Calculated properties

Q: What does HSEsol give for Hg2CdTeSe2 (space group I-4m2)?
A: The energy of formation is -0.4 eV per atom.

Task: estimate the r2SCAN+rVV10 result for Zn$_{4}$BeS$_{5}$ (space group I$\bar{4}$m2).
Answer: energy of formation -1.0 eV per atom

Q: What does r2SCAN+U give for AuVO$_{4}$ (space group P$\bar{1}$)?
A: The energy of formation is -1.4 eV per atom.

Q: What does r2SCAN+rVV10 give for C$_{10}$N$_{2}$SeF$_{6}$ (space group P2$_{1}$)?
A: The energy of formation is -0.5 eV per atom.